| crystal | symmetry | case | method | remark | result | observed |
|---|---|---|---|---|---|---|
| Sr-In-Al-Pb compound Sr2In2AlPb | P3m1, No. 156 | uniaxial [1-100] strain of +1.2% | DFT (PBE) | doubtful | lattice constant c 8.497 Å | - |
| ordered W0.5Mo0.5Se1.5Te0.5 | - | freestanding sheet, in-plane uniaxial ε = +1.5%, ⊥ shortest lattice translation, other dimensions kept constant | DFT (r2SCAN) | - | mean electron mass 0.45 m_e | - |
| monoclinic hafnium(IV) oxide | - | uniaxial [100] strain of -3% | DFT (PBE) | - | longest distance from O to its first shell of neighbours 2.256 Å; mean transverse strain 0.756 % | - |
| ordered Zn0.5Hg0.5Se0.5Te0.5 | Pmm2, No. 25 | - | Stillinger-Weber (force field) | - | shear modulus (Hill average) 20.52 GPa; Young's modulus (Hill average) 54.87 GPa; Poisson's ratio (Hill average) 0.337; longitudinal speed of sound in a polycrystal 3.451 km/s; transverse speed of sound in a polycrystal 1.712 km/s; elastic Debye temperature 188.3 K | - |
| Ru3CoSi6 (ruthenium cobalt silicide) | P-4c2, No. 116 | - | DFT (PBE) | - | net moment 0.00 μB/atom | - |
| ordered In0.5Al0.25Ga0.25Sb0.5As0.5 | Fmm2, No. 42 | - | DFT (r2SCAN) | doubtful: it includes the strain energy of another functional's geometry | energy of formation -0.31 eV/atom | - |
| Mn-Fe-Ni compound MnFeNi2 | P4/mmm, No. 123 | ε_biax = -2% in the (001) plane | DFT (PBEsol) | - | strain normal to the (001) plane 1.896 % | - |
| ordered Ge0.125Si0.875 | Cm, No. 8 | - | DFT (PBEsol) | - | mean distance from the Ge site to its 4 nearest neighbours 2.392 Å | - |
| NiZnCr3O8 (nickel zinc chromium oxide) | Cmc2_1, No. 36 | - | PBE+U | - | volume 10.8 Å³/atom | - |
| In2BSb3 | Imm2, No. 44 | uniaxial [001] strain of +1.2% | DFT (r2SCAN) | - | longest distance from B to its first shell of neighbours 2.460 Å; mean transverse strain -0.376 % | - |
| MnGa2PbO6 | P-6m2 | - | DFT (PBE) | - | net moment 0.39 μB/atom | - |
| Ba3TaTi2O9 (barium tantalum titanium oxide) | P4/mmm, No. 123 | - | MACE-MPA-0 (machine-learned potential) | - | volume 13.7 Å³/atom | - |
| ordered SnS1.5Se0.5 | Cm, No. 8 | ε_biax = +1.5% in the (100) plane | PBE+D3(BJ) | - | lattice constant a 13.26 Å; lattice constant b 3.772 Å; lattice constant c 6.518 Å; density 4.819 g/cm³; mean distance to the nearest neighbour 2.621 Å; shortest distance from Se to its first shell of neighbours 2.709 Å | - |
| cubic diamond (carbon) | - | - | GFN1-xTB (tight binding) | - | hole mass (harmonic mean over directions) 0.427 m_e | hole mass 1.1 m_e (diamond, 300 K) |
| ordered CdSe0.5Te0.5 | R3m, No. 160 | - | DFT (PBEsol) | - | lattice constant a 4.450 Å; lattice constant c 21.80 Å; density 5.748 g/cm³; mean distance to the nearest neighbour 2.681 Å; shortest distance from Cd to its first shell of neighbours 2.633 Å; longest distance from Cd to its first shell of neighbours 2.810 Å | - |
| B2CS | R3m, No. 160 | at a pressure of 4.5 GPa | PET-OMat-S (machine-learned potential) | - | volume 8.8 Å³/atom | - |
| GaAl3As4 | Amm2 | -2.4% biaxial strain in the (100) plane | GFN1-xTB (tight binding) | - | volume 21.6 Å³/atom | - |
| Fe-Pt-Ni compound FePtNi2 | Pmmm, No. 47 | ε_biax = -1.2% in the (001) plane | PET-OMat-S (machine-learned potential) | - | energy relative to the unstrained cell 3.623 meV/atom; mean in-plane stress, positive in tension -3.932 GPa | - |
| Hf-Mo-Pt compound HfMoPt8 | P-1, No. 2 | uniaxial [001] strain of -2.4% | vdW-DF | - | density of states within about 0.2 eV of the Fermi level 1.058 states/eV per atom; energy relative to the unstrained cell 6.913 meV/atom; uniaxial stress, positive in tension -5.662 GPa | - |
| Li3ScAs2Mo2O14 | P-1, No. 2 | - | MACE-MPA-0 (machine-learned potential) | - | shear modulus (Hill average) 35.59 GPa; Young's modulus (Hill average) 90.69 GPa; Poisson's ratio (Hill average) 0.274; longitudinal speed of sound in a polycrystal 5.482 km/s; transverse speed of sound in a polycrystal 3.058 km/s; elastic Debye temperature 436.5 K | - |
| Ca2Mg2HfScGe4 | Amm2 | -0.8% biaxial strain in the (001) plane | PET-MAD-S 1.6 (machine-learned potential) | - | volume 20.8 Å³/atom | - |
| ordered Si0.5Ge0.5 | P6_3/mmc, No. 194 | - | DFT (PBEsol) | - | elastic constant C33 143.4 GPa; elastic constant C44 42.11 GPa; Poisson's ratio (Hill average) 0.338; longitudinal speed of sound in a polycrystal 5.088 km/s; transverse speed of sound in a polycrystal 2.519 km/s; elastic Debye temperature 323.8 K | - |
| ordered CuSn0.5Ge0.5O3 | R3, No. 146 | at a pressure of 4 GPa | DFT (r2SCAN) | - | net moment 0.20 μB/atom | - |
| zinc monoxide | F-43m, No. 216 | - | MACE-MPA-0 (machine-learned potential) | - | shear modulus (Hill average) 41.40 GPa; Young's modulus (Hill average) 112.2 GPa; elastic constant C11 157.7 GPa; elastic constant C12 115.2 GPa; elastic constant C44 64.56 GPa | ZnO (P63mc): shear modulus 44.2 GPa; ZnO (wurtzite, P63mc): Young's modulus 124 GPa |
| PbSnI6 | R3 | -1.6% uniaxial strain along [11-20] | r2SCAN+D3(BJ) | - | mean electron mass 0.85 m_e | - |
| TaRu | P4/mmm | +2% biaxial strain in the (001) plane, other dimensions held | MACE-MPA-0 (machine-learned potential) | - | energy relative to the unstrained cell 19.91 meV/atom; mean in-plane stress, positive in tension 9.304 GPa | - |
| AuGaTe2 (gold gallium telluride) | P4/nmm, No. 129 | ε_biax = +1.5% in the (001) plane | DFT (PBE) | - | strain normal to the (001) plane -0.699 % | - |
| B2 TiZn | Pm-3m, No. 221 | ε_biax = +1.6% in the (001) plane | PET-MAD-S 1.6 (machine-learned potential) | - | volume 15.4 Å³/atom | - |
| beta-Sn3N4 | P63/m | - | DFT (r2SCAN) | - | mean electron mass 0.11 m_e | - |
| NbSi2 | P6/mmm | - | MACE-MPA-0 (machine-learned potential) | - | energy of formation -0.06 eV/atom | NbSi2 (P6222): formation enthalpy -32.1 kcal/mol (298 K) |
| SrYGaO4 (strontium yttrium gallium oxide) | I4mm, No. 107 | - | DFT (PBE) | - | hole mass (harmonic mean over directions) 1.587 m_e | - |
| cubic perovskite cesium tribromogermanate | - | - | DFT (r2SCAN) | - | elastic constant C44 11.78 GPa; Poisson's ratio (Hill average) 0.257; longitudinal speed of sound in a polycrystal 3.245 km/s; transverse speed of sound in a polycrystal 1.857 km/s; elastic Debye temperature 189.8 K | - |